First-principles data

Calculations on the etch step F2(g) → F (on a further Si and a further Si) + F (on a further Si), with the surface's Si-Si and Si-Si parted (the first reaction of F2 near the Si-O back bond of (*O)(*Si)(*SiH)SiH; O inserted in one of its back bonds) on Si(100)-(2×1), with one H on each dimer atom (1.18 nm² cell) with r2SCAN+rVV10 yield a change in the cell's outward dipole (with the products adsorbed, from the surface before the step) of -0.09 e Å.